Computed values

Q: What does DFT (r2SCAN) give for hexagonal Nb<sub>6</sub>FeSn<sub>2</sub> in P-62m?
A: The average Bader charge of Nb is 0.60 e, the average Bader charge of Fe is -1.37 e and the average Bader charge of Sn is -1.12 e.

Q: What does DFT (r2SCAN) give for hexagonal BaSr<sub>2</sub>Au<sub>6</sub> in P6/mmm?
A: The average Bader charge of Ba is 1.36 e, the average Bader charge of Sr is 1.48 e and the average Bader charge of Au is -0.72 e.

Task: estimate the r²SCAN+rVV10 result for tetragonal CoMnTe<sub>2</sub> in P-4m2.
Answer: average Bader charge of Co 0.28 e, average Bader charge of Mn 0.81 e and average Bader charge of Te -0.54 e

Q: What does r²SCAN+U give for rhombohedral NiTi(PO<sub>4</sub>)<sub>2</sub> in R3?
A: The average Bader charge of Ni is 1.47 e, the average Bader charge of Ti is 2.48 e, the average Bader charge of P is 3.90 e and the average Bader charge of O is -1.47 e.

Task: estimate the DFT (r2SCAN) result for VNi2Ir2 in C2/m.
Answer: average Bader charge of V 1.30 e, average Bader charge of Ni 0.00 e and average Bader charge of Ir -0.65 e

Task: estimate the DFT (r2SCAN) result for hexagonal Zr<sub>5</sub>AlPb<sub>3</sub> in P6<sub>3</sub>/mcm.
Answer: average Bader charge of Zr 1.05 e, average Bader charge of Al -0.87 e and average Bader charge of Pb -1.46 e

Task: estimate the DFT (r2SCAN) result for monoclinic La<sub>3</sub>Ir<sub>2</sub>Cu<sub>4</sub> in C2/m.
Answer: average Bader charge of La 1.53 e, average Bader charge of Ir -1.45 e and average Bader charge of Cu -0.42 e

Q: What does DFT (r2SCAN) give for cubic NaBa<sub>4</sub>Re<sub>3</sub>O<sub>12</sub> in Im-3m?
A: The average Bader charge of Na is 0.87 e, the average Bader charge of Ba is 1.60 e, the average Bader charge of Re is 2.48 e and the average Bader charge of O is -1.23 e.

Task: estimate the r²SCAN+rVV10 result for monoclinic BaOsO<sub>4</sub>Br in C2/m.
Answer: average Bader charge of Ba 1.67 e, average Bader charge of Os 2.60 e, average Bader charge of O -0.89 e and average Bader charge of Br -0.70 e

Q: What does r²SCAN+rVV10 give for C7H13N3O5 in P21?
A: The average Bader charge of C is 0.56 e, the average Bader charge of H is 0.19 e, the average Bader charge of O is -1.16 e and the average Bader charge of N is -0.17 e.

Q: What does DFT (r2SCAN) give for Sr3In2Ge4 in C2/m?
A: The average Bader charge of Sr is 1.36 e, the average Bader charge of In is 0.10 e and the average Bader charge of Ge is -1.07 e.

Q: What does DFT (r2SCAN) give for orthorhombic La<sub>3</sub>Au<sub>2</sub>Zn<sub>9</sub> in Immm?
A: The average Bader charge of La is 1.42 e, the average Bader charge of Au is -1.03 e and the average Bader charge of Zn is -0.24 e.

Task: estimate the DFT (r2SCAN) result for NaNi4P3 in P4/mmm.
Answer: average Bader charge of Na 0.82 e, average Bader charge of Ni 0.15 e and average Bader charge of P -0.48 e

Task: estimate the r²SCAN+rVV10 result for rhombohedral Sb<sub>2</sub>TeSe<sub>2</sub> in R3m.
Answer: average Bader charge of Sb 0.85 e, average Bader charge of Te -0.30 e and average Bader charge of Se -0.70 e

Q: What does r²SCAN+U+rVV10 give for monoclinic MnInCl<sub>6</sub> in C2?
A: The average Bader charge of Mn is 1.61 e, the average Bader charge of In is 1.74 e and the average Bader charge of Cl is -0.56 e.

Q: What does r²SCAN+rVV10 give for CsRb₂CeI₈ in #10?
A: The average Bader charge of Cs is 0.86 e, the average Bader charge of Rb is 0.83 e, the average Bader charge of Ce is 1.85 e and the average Bader charge of I is -0.55 e.